Simulation summary

1. MoTe2 (space group P-6m2), two-dimensional (2D) nanosheet, 1L: r²SCAN+rVV10 cleavage energy 0.34 J m⁻²
2. monoclinic InNbO4, lithium dopant on an indium site (LiIn), sublattice concentration 1/8: DFT-PBEsol (remark: doubtful: the cell isn't fully relaxed) total spin moment ms of the cell 1.986 μB, largest atomic spin magnetic moment 0.129 μB
3. ordered CdS0.625Te0.375 (space group Cm), phosphorus dopant on a sulfur site (PS) (site 5 of 5), sublattice concentration 1/10: DFT-r2SCAN ΔE_sub 2.07 eV
4. RuCo6 (space group R-3): r²SCAN+rVV10 density of states N(E) averaged over approximately EF ± 0.2 eV 0.652 states/eV per atom, spin polarization around the Fermi energy -55.78 %, largest atomic spin magnetic moment 1.975 μB
5. LiRaFeF6 (space group P312), neutral fluorine vacancy (VF), 27-site supercell: DFT-HSE06 computed largest energy gap near the Fermi level 1.921 eV, computed E_gap (HOMO-LUMO) 0.430 eV, total spin moment ms of the cell 14 μB, largest atomic spin magnetic moment 4.263 μB
6. ZrSnPt2S8 (space group P3m1), neutral Li interstitial, 36-atom cell: r²SCAN0 (remark: doubtful) total spin moment ms of the cell 0.500 μB, largest atomic spin magnetic moment 0.135 μB
7. GaAl3SbPAs2 (space group Amm2): GFN1-xTB (tight binding) maximum zone-centre vibrational frequency of the computational cell 387.0 cm⁻¹
8. FeRu2Sn3 (space group Imma): DFT-r2SCAN density of states N(E) averaged over approximately EF ± 0.4 eV 0.466 states/eV per atom, spin polarization around the Fermi energy -26.29 %, largest atomic spin magnetic moment 2.849 μB
9. Ta2NbW3Al2 (space group C2): SCAN (remark: doubtful: it includes the strain energy of another functional's geometry) mixing energy relative to Ta3W3Al2 and Nb3W3Al2 in the R32 structure 0.183 meV atom⁻¹
10. WPt9Cu2 (space group P4/mmm), neutral platinum vacancy (VPt) (site 1 of 4), 48-atom host supercell, chemical potentials taken from the elemental phases: DFT-HSE06 (remark: doubtful: it includes the strain energy of another functional's geometry) formation enthalpy 1.48 eV
11. Ti3Ga (space group Pm-3m), (1 1 1) surface, 6.9 Å slab: DFT (LDA) (remark: doubtful: it includes the strain energy of another functional's geometry) specific surface energy 2.23 J m⁻²
12. 2H-WTe2 (space group P63/mmc), Sc substituting for W, 1 in 8: r²SCAN+rVV10 a-axis length 3.579 Å, c 14.18 Å, average distance from the dopant site to its 6 nearest neighbors 2.834 Å, atomic volume change ΔΩ/Ω0 2.119 %